First-principles data

DFT-r2SCAN gives CsCl-type SrCd a bulk elastic modulus of 27 GPa.
r2SCAN+rVV10 predicts that Rb2WSe4 [Pnma, orthorhombic] has a net magnetization of 0.00 μ_B/atom.
DFT-r2SCAN predicts that Tc6Co5Ga [Pmma, orthorhombic] has an atomic volume of 12.6 Å³ per atom.
DFT-r2SCAN gives PdCu2Se [Cmcm, orthorhombic] a calculated band gap of 0.00 eV.
DFT-r2SCAN predicts that O_i in Ti2InN MAX phase has a volume change on inserting one O atom of 11.7 Å^3 and a change in total magnetic moment of the cell on adding one O atom of 0.00 Bohr magnetons.
derived from HSE06, and from the study of self-trapping (r2SCAN, with the carrier's self-interaction removed), with any spin-orbit correction predicts that ZrO2 [P42/nmc] has a calculated band gap (including any spin-orbit correction) minus the self-trapped electron level depth of 4.80 eV.
vdW-DF-cx gives Hf8NbTe7Se32 [C2/m, monoclinic] a mass density of 6.67 g/cm³ and an E_compound − E_competing phases of 67 meV/atom.
DFT-HSE06 predicts that ScNbO4 [C2/m] has a net magnetization of 0.00 μ_B/atom.